DFT results

* α-cristobalite SiO2(101) slab bearing 4.9 single silanols (≡Si-OH) per square nanometer of surface, band of the rock of CH3 bonded to Si (mixed with the antisymmetric Si-C stretch of CH3 bonded to Si; the 2nd highest in wavenumber of 3 such; 2 modes per cell) at the reacting site before the step O-SiMe3* + HfCl4 → O-HfCl3* + SiMe3Cl (earlier: SiMe3(NMe2) binds at O-H and loses NMe2 as HNMe2), A_cell = 1.6 nm²: r²SCAN+rVV10 (remark: such values missed their lab check in r2SCAN+rVV10) harmonic wavenumber (intensity-weighted mean) 763 cm-1, harmonic wavenumber with D in place of H 622 cm-1